| crystal | symmetry | case | functional | result |
|---|---|---|---|---|
| C<sub>48</sub>CdCs<sub>6</sub> | P2/m | wavelength: 633, thickness: 10 | GGA-PBEsol | minimum plasma energy over polarizations 0.75 eV; median-to-maximum ratio of the plasma frequencies along the three principal axes 0.94; width of the transparency window above the lowest plasmon 0.56 eV; reflectance (633 nm) 37 %; plasmonic FOM (−Re ε/Im ε) at 633 nm 0.00; CIELAB lightness 42 |
| Ir<sub>2</sub>Si<sub>2</sub>Sr | I4/mmm | wavelength: 800, thickness: 10 | GGA-PBE | minimum plasma energy over polarizations 3.61 eV; reflectance (800 nm) 57 %; plasmonic FOM (−Re ε/Im ε) at 800 nm 0.00; CIELAB lightness 71; color coordinate a* 3; b* 5 |
| Be<sub>2</sub>Ir<sub>2</sub>Lu | I4/mmm | wavelength: 633, thickness: 10 | GGA-PBEsol | minimum plasma energy over polarizations 4.21 eV; median-to-maximum ratio of the plasma frequencies along the three principal axes 0.88; reflectance (633 nm) 60 %; plasmonic FOM (−Re ε/Im ε) at 633 nm 0.00; CIELAB lightness 82; color coordinate a* -2 |
| Al<sub>4</sub>AuPd | P4/mmm | - | r²SCAN | minimum plasma energy over polarizations 7.89 eV; flat-surface solar absorptance 21 %; plasmonic FOM (−Re ε/Im ε) at 633 nm 4.59; reflectance (633 nm) 89 %; luminous transmittance in daylight (10 nm film) 69 % |